Computed values

| Formula | Symmetry | System | Theory | Result | measured |
|---|---|---|---|---|---|
| copper(II) sulfide (CuS) | F-43m, #216 | spin-restricted | r2SCAN+rVV10 | formation energy per atom -0.3 eV/atom | CuS (P63/mmc): formation enthalpy -0.275 eV/atom (298 K) |
| PdAsSe | Pbcn | temperature: 600, bands: hse06, carriers: electrons, doping: 19 | strained cells' stresses (r2SCAN+rVV10) | AMSET input longitudinal modulus 96 GPa | - |
| SrPa2B2O8 | R-3m, #166 | - | HSE06 | calculated E_g (direct) 1.50 eV | - |
| MgFeF4 | P21/m | temperature: 300 | Boltzmann equation in PET-OMat, on a structure that the potential relaxed and DFT didn't | coherence fraction κ_C/κ_L at 300 K (MLIP, BTE) 8.86 %; MLIP-BTE ratio of four-phonon to total scattering for heat-conducting modes at T = 300 K 9.5 %; phonon mean-free-path at a normalised accumulated thermal conductivity of 0.5 at 300 K (Peierls–Boltzmann equation, ML interatomic potential) 14.2 nm; phonon thermal conductivity along a at 300 K from the BTE with MLIP force constants 3.69 W m⁻¹ K⁻¹; lattice thermal conductivity κ_b at 300 K from BTE calculations with an ML potential 10.14 W m⁻¹ K⁻¹; c-axis κ_lat at 300 K from Boltzmann transport with a machine-learned force field 4.20 W m⁻¹ K⁻¹ | - |
| TlCu3Sc2S5 | Cmcm, #63 | - | r2SCAN | V/N 18 Å3/atom | - |
| W4NiP5 | P63/mmc, #194 | - | r2SCAN | formation energy per atom -0.4 eV/atom | - |
| TlCu3In6SiTe13 | P1, #1 | - | r2SCAN+rVV10, harmonic | frequency of the lowest-lying optic mode at the Brillouin-zone centre (r²SCAN, imaginary taken as negative) 17 cm-1; highest zone-centre mode frequency from r²SCAN, neglecting LO–TO splitting 359 cm-1; lowest r2SCAN phonon frequency at zone-boundary points q = G/2 (negative if imaginary) 15 cm-1; most negative vibrational frequency with the r2SCAN meta-GGA (0 if all frequencies are real) 0 cm-1; highest phonon frequency calculated with r2SCAN 362 cm-1; phonon DOS centroid (r2SCAN) 115 cm-1 | - |
| ScIrTe3 | Pca21, #29 | - | Meep, on r2SCAN | wire grid polarizer contrast ratio at 365 nm 29.4 dB; 365 nm transmittance as a wire-grid polarizer 65 % | - |